Computed values

Q: What does ωB97M-V//r²SCAN+rVV10 give for the reaction O-H* + MoO2Cl2 → O-MoO2Cl* + HCl at a full inhibitor layer of butylphosphonic acid (bound by BuPO3H2 + OH* → PC4H10O3* + H2O; 0.7 per nm²) on methylated amorphous SiO2 with 2.8 Si-CH3/nm² and 1.4 OH/nm² (model of SiOCH) (1.45 nm² of surface per supercell) (remark: not checked against measurements; an unconfirmed saddle; one patch of a glass that a learned potential made; the slab may have a lower form)?
A: The saddle-point energy relative to the isolated reactants is 0.74 eV and the ΔE‡ (from the adsorbed state) is 1.66 eV.

Q: What does r²SCAN+rVV10 give for the reaction Hf(OtBu)4 → Hf(OtBu)3* + OtBu* (Hf(OtBu)4 = tetrakis(tert-butoxo)hafnium) at a full inhibitor layer of aniline (bound by aniline → C6H6N* + ½ H2; 1.9 per nm²) on clean (0001) surface of ruthenium (1.57 nm² of surface per supercell) (remark: not checked against measurements)?
A: The saddle-point energy relative to the isolated reactants is -0.66 eV, the ΔE‡ (from the adsorbed state) is 0.66 eV, the TS energy on the inhibited surface relative to that on the uninhibited surface, each at its best site is 1.78 eV and the reaction energy to the adsorbed products, relative to the separated reactants is -0.98 eV.

Task: estimate the optB88-vdW//r²SCAN+rVV10 result for the reaction MoCl5 → MoCl4(NH)* + Cl* (in which its Mo-Cl bond parts, with what it took from the surface in brackets) on AlN(0001), with NH2 on three in four of the top Al atoms and NH3 on the rest (1.00 nm² cell) (remark: r2SCAN+rVV10 missed its lab check on barriers; other bonds change too; the polar slab has an unscreened field).
Answer: saddle-point energy relative to the isolated reactants 0.17 eV

Q: What does HSE06-D3(BJ)//r²SCAN+rVV10 give for the reaction O-[C3H9Si]* + MoCl5 → O-MoCl4* + [C3H9Si]Cl at a full inhibitor layer of (dimethylamino)trimethylsilane (bound by SiMe3(NMe2) + H* → SiC3H9* + C2H7N; 2.0 per nm²), less one molecule per cell, on β-Si3N4(0001) with 6.0 OH and 6.0 NH per nm² (1.50 nm² cell) (remark: not checked against measurements; an unconfirmed saddle; its electronic state is in doubt; the slab has a lower form)?
A: The saddle-point energy relative to the isolated reactants is 2.20 eV and the ΔE‡ (from the adsorbed state) is 3.66 eV.

Task: estimate the r²SCAN+rVV10 result for the reaction [C6H6N]* + Hf(NMe2)4 → NMe2* + [C6H6N]Hf(NMe2)3 (Hf(NMe2)4 = tetrakis(dimethylamido)hafnium) at a full inhibitor layer of aniline (bound by aniline + OH* → C6H6N* + H2O; 2.7 per nm²) on a-MoO3 surface (4.1 OH nm⁻²) representing the native oxide of molybdenum (1.46 nm² of surface per supercell) (remark: not checked against measurements; a structure isn't fully relaxed; an inhibitor lifts off the surface, over an unknown barrier; from a constrained structure, not a true saddle; its electronic state is in doubt; one patch of a glass that a learned potential made).
Answer: saddle-point energy relative to the isolated reactants -1.12 eV and ΔE‡ (from the adsorbed state) 0.80 eV

Task: estimate the rev-vdW-DF2//r²SCAN+rVV10 result for the reaction [C4H8O]H* + HfCl4 → [C4H8O]HfCl3* + HCl at a full inhibitor layer of butanal (bound by butanal + H* → C4H9O*; 3.0 per nm²) on hydroxylated monoclinic ZrO2(-111), with 4.5 bridging OH per nm² (1.33 nm² cell) (remark: not checked against measurements; an unconfirmed saddle).
Answer: saddle-point energy relative to the isolated reactants -0.91 eV and ΔE‡ (from the adsorbed state) 0.24 eV

Q: What does optB88-vdW//r²SCAN+rVV10 give for the reaction Ru(tmm)(CO)3 → C7H5O3Ru* + H* (by C-H scission; Ru(tmm)(CO)3 = tricarbonyl(trimethylenemethane)ruthenium) at a full inhibitor layer of trimethoxy(propyl)silane (bound by Si(nPr)(OMe)3 → SiC5H13O2* + CH2O* + ½ H2; 2.0 per nm²), less one molecule per cell, on clean (110) surface of tungsten (1.48 nm² of surface per supercell) (remark: not checked against measurements; the reference layer relaxed to a lower form)?
A: The saddle-point energy relative to the isolated reactants is -3.60 eV, the ΔE‡ (from the adsorbed state) is 0.26 eV, the TS energy on the inhibited surface relative to that on the uninhibited surface, each at its best site is 0.98 eV and the reaction energy to the adsorbed products, relative to the separated reactants is -4.42 eV.

Task: estimate the rev-vdW-DF2//r²SCAN+rVV10 result for the reaction O-H* + MoO2Cl2 → O-MoO2Cl* + HCl at a full inhibitor layer of bis(dimethylamino)dimethylsilane (bound by SiMe2(NMe2)2 + H* → SiC4H12N* + C2H7N; 2.0 per nm²) on amorphous TiO2 with 4.1 OH per nm² (1.46 nm² cell) (remark: not checked against measurements; one patch of a glass that a learned potential made).
Answer: saddle-point energy relative to the isolated reactants 0.21 eV, ΔE‡ (from the adsorbed state) 1.10 eV, TS energy on the inhibited surface relative to that on the uninhibited surface, each at its best site 0.83 eV, reaction energy to the adsorbed products, relative to the separated reactants -0.23 eV and overall reaction energy, separated reactants to separated products 0.05 eV